DFT results

LDA predicts that Ir8Ag5Rh (space group Amm2) (remark: doubtful: it includes the strain energy of another functional's geometry) has a formation energy referenced to the I4/mmm phases of Ir4Rh3 and Ir4Ag3 of 64.97 meV per atom.